Calculated properties

Y3Co2Al9 (No. 71), neutral V(Al) (10-fold site), pure-element reservoirs, 28-atom supercell
functional: HSE06 hybrid DFT
remark: doubtful: it includes the strain energy of another functional's geometry
energy of formation: 1.91 eV

YSc3In2N6 (No. 5), neutral V(Sc) (site 3 of 3), pure-element reservoirs, 36-atom supercell
functional: r2SCAN meta-GGA
energy of formation: 9.87 eV